Simulation summary

formula  symmetry  functional  mean electron effective mass [m_e]
BaSc₂Te₄  Cccm, no. 66  WC  1.17